{"compound": "magnesium tin nitride", "space_group": "P3m1", "system": "at the lattice parameters of MgGeN₂", "method": "DFT (PBEsol)", "bulk modulus [GPa]": 237}